DFT results

compound; case; functional; remark; result
(101)[010] symmetric tilt grain boundary in C11b WSi2; 0 K tensile test normal to the GB at fixed cross section, bicrystal model with 24 sites, 3.2 Å smallest width and 12 Å GB spacing, plane waves up to 450 eV, elongation relative to the clean bicrystal, tension positive; RPBE; not fully relaxed; "normal stress (at 15.75% strain) 24.1 GPa; normal stress (at 16.5% strain) 22.8 GPa; normal stress (at 18% strain) 23.6 GPa"
interstitial C at the Σ9 (114)[1-10] symmetric tilt grain boundary in bcc W; one C atom per 0.21 nm² of boundary, pulled along its normal at 0 K with the lateral lattice held, 34-site bicrystal 4.5 Å across at its narrowest with boundaries 13 Å apart, strain counted from the clean bicrystal's length, tension positive; PBEsol; not fully relaxed; "normal stress (at 17.25% strain) 27.8 GPa; normal stress (at 18% strain) 25.6 GPa"
O_i at the Σ3(111)[1-10] STGB in bcc Mo; one oxygen atom for every 0.17 nm² of grain boundary, elongated normal to it at 0 K with transverse dimensions constrained, 30-site bicrystal of least width 4.5 Å, boundaries separated by 14 Å, strain based on the clean bicrystal's length, positive values tensile; r2SCAN; -; "normal stress (at 0% strain) -5.8 GPa; normal stress (at 3% strain) 5.8 GPa; normal stress (at 6% strain) 14.8 GPa; normal stress (at 9% strain) 18.6 GPa; normal stress (at 10.5% strain) 20.5 GPa; normal stress (at 11.25% strain) 21.3 GPa"
Σ5 (210)[001] symmetric tilt grain boundary in fcc Al; 0 K tensile test normal to the GB at fixed cross section, bicrystal model with 32 sites, 4.0 Å smallest width and 15 Å GB spacing, plane waves up to 450 eV, elongation relative to the clean bicrystal, tension positive; PBEsol; not fully relaxed; "normal stress (at 27.75% strain) 7.6 GPa; normal stress (at 28.5% strain) 7.4 GPa; normal stress (at 30% strain) 7.4 GPa"
Zr substituting for Al at the Σ9 (221)[1-10] symmetric tilt grain boundary in CsCl-type NiAl; one zirconium atom for every 0.25 nm² of grain boundary, elongated normal to it at 0 K with transverse dimensions constrained, 56-site bicrystal of least width 4.0 Å, boundaries separated by 14 Å, strain based on the clean bicrystal's length, positive values tensile; PBEsol; a lower structure of the boundary may exist; "normal stress (at 0% strain) -3.7 GPa; normal stress (at 3% strain) 3.9 GPa; normal stress (at 6% strain) 9.9 GPa; normal stress (at 9% strain) 14.3 GPa; normal stress (at 12% strain) 17.2 GPa; normal stress (at 15% strain) 18.9 GPa"
Sb substituting for Cu at the Σ5 (310)[001] symmetric tilt grain boundary in fcc Cu; one Sb atom per 0.20 nm² of boundary, pulled along its normal at 0 K with the lateral lattice held, 40-site bicrystal 3.6 Å across at its narrowest with boundaries 12 Å apart, strain counted from the clean bicrystal's length, tension positive; RPBE; -; "normal stress (at 0% strain) -4.5 GPa; normal stress (at 3% strain) -0.1 GPa; normal stress (at 6% strain) 3.7 GPa; normal stress (at 9% strain) 6.7 GPa; normal stress (at 12% strain) 9.0 GPa; normal stress (at 15% strain) 10.6 GPa"
the Σ3 (111)[1-10] symmetric tilt grain boundary in fcc Rh; pulled along its normal at 0 K with the lateral lattice held, 12-site bicrystal 2.7 Å across at its narrowest with boundaries 13 Å apart, 450 eV cutoff, strain counted from the clean bicrystal's length, tension positive; RPBE; not fully relaxed; normal stress (at 15% strain) 19.7 GPa
perfect crystal of fcc Ir; (113) planes pulled apart along their normal at 0 K, in-plane lattice constrained, no shear, smallest repeat cell with slip ruled out, positive for tension; PBEsol; -; "normal stress (at 18% strain) 53.6 GPa; normal stress (at 19.5% strain) 53.7 GPa; normal stress (at 20.25% strain) 53.7 GPa; normal stress (at 21% strain) 53.6 GPa; normal stress (at 24% strain) 52.8 GPa; normal stress (at 27% strain) 51.6 GPa"